Computed values

LDA predicts that Co$_2$MnPb$_3$ (space group Cmmm) has a magnetic moment per atom of 0.66 μ_B/atom. r²SCAN+rVV10 predicts that L12 Pt$_3$V (remark: doubtful) has a magnetic moment per atom of 0.33 μ_B/atom. When it is measured, the saturation moment per atom is 0.0253 μB (Cu3Au type, atomically ordered).